{"formula": "amorphous Si3N4 functionalized with NH2 (4.3/nm²) and NH (4.3/nm²)", "case": "etch step (*N)3SiF + HF(g) → (*N)2SiF2 + *NH (HF breaking the Si-N back bond, with a neighbouring group of the surface as the proton's relay), at the Si that starts bonded to F at 1.61, N at 1.74, N at 1.74 and N at 1.75 Å, whose 1.74 Å bond breaks, 1.16 nm² cell", "xc": "r2SCAN+rVV10", "remark": "a proton is already shared or passed in the adsorbed state; one patch of a glass that a learned potential made; one site of one small amorphous model; the surface is metastable, as it has a lower form", "zero-point correction to the adsorption energy before reaction [eV]": 0.1}